First-principles data

rhombohedral ordered Ba0.5Sr0.5O (R-3m)
functional: a calculation of effective masses (r²SCAN on HSE06's structure, without spin-orbit coupling)
averaged hole mass from the r2SCAN meta-GGA: 1.94 m₀
m*_DOS,e: 1.22 m₀
electron effective mass in the lightest direction: 0.51 m₀
largest principal value of the conduction-band effective mass tensor: 0.56 m₀
vertical energy gap from the conduction band edge to the next band up: 3.40 eV
DOS effective mass md* for holes: 6.76 m₀

orthorhombic CuLa4LiO8 (Cmmm)
functional: a calculation of effective masses (r²SCAN on HSE06's structure, without spin-orbit coupling)
averaged hole mass from the r2SCAN meta-GGA: 2.15 m₀
m*_DOS,e: 5.54 m₀
electron effective mass in the lightest direction: 1.96 m₀
vertical energy gap from the conduction band edge to the next band up: 3.37 eV
DOS effective mass md* for holes: 4.80 m₀
effective hole mass mh* along the direction of smallest mass: 0.88 m₀

cubic Ba2InO6Ta (Fm-3m)
functional: a calculation of effective masses (r²SCAN on HSE06's structure, without spin-orbit coupling)
averaged hole mass from the r2SCAN meta-GGA: 2.13 m₀
m*_DOS,e: 8.52 m₀
electron effective mass in the lightest direction: 2.60 m₀
largest principal value of the conduction-band effective mass tensor: 2.60 m₀
vertical energy gap from the conduction band edge to the next band up: 0.20 eV
DOS effective mass md* for holes: 7.09 m₀

tetragonal GaLiO2 (I-42d)
functional: a calculation of effective masses (r²SCAN on HSE06's structure, without spin-orbit coupling)
averaged hole mass from the r2SCAN meta-GGA: 2.32 m₀
m*_DOS,e: 0.41 m₀
electron effective mass in the lightest direction: 0.39 m₀
largest principal value of the conduction-band effective mass tensor: 0.44 m₀
vertical energy gap from the conduction band edge to the next band up: 3.10 eV
DOS effective mass md* for holes: 6.63 m₀

orthorhombic ordered Ga0.5Al0.5N (Pmc2_1)
functional: a calculation of effective masses (r²SCAN on HSE06's structure, without spin-orbit coupling)
averaged hole mass from the r2SCAN meta-GGA: 1.59 m₀
m*_DOS,e: 0.26 m₀
electron effective mass in the lightest direction: 0.26 m₀
largest principal value of the conduction-band effective mass tensor: 0.28 m₀
vertical energy gap from the conduction band edge to the next band up: 2.22 eV
DOS effective mass md* for holes: 2.32 m₀

trigonal As2HgO6 (P-31m)
functional: a calculation of effective masses (r²SCAN on HSE06's structure, without spin-orbit coupling)
averaged hole mass from the r2SCAN meta-GGA: 1.05 m₀
m*_DOS,e: 0.23 m₀
electron effective mass in the lightest direction: 0.24 m₀
largest principal value of the conduction-band effective mass tensor: 0.24 m₀
vertical energy gap from the conduction band edge to the next band up: 4.21 eV
DOS effective mass md* for holes: 6.96 m₀

rhombohedral O3Te (R-3c)
functional: a calculation of effective masses (r²SCAN on HSE06's structure, without spin-orbit coupling)
averaged hole mass from the r2SCAN meta-GGA: 3.61 m₀
m*_DOS,e: 0.58 m₀
electron effective mass in the lightest direction: 0.46 m₀
largest principal value of the conduction-band effective mass tensor: 0.68 m₀
vertical energy gap from the conduction band edge to the next band up: 5.00 eV
DOS effective mass md* for holes: 9.33 m₀

Ruddlesden–Popper LaNaO4Ti
functional: a calculation of effective masses (r²SCAN on HSE06's structure, without spin-orbit coupling)
averaged hole mass from the r2SCAN meta-GGA: 7.23 m₀
m*_DOS,e: 2.47 m₀
electron effective mass in the lightest direction: 0.61 m₀
vertical energy gap from the conduction band edge to the next band up: 0.00 eV
DOS effective mass md* for holes: 13.85 m₀
effective hole mass mh* along the direction of smallest mass: 4.98 m₀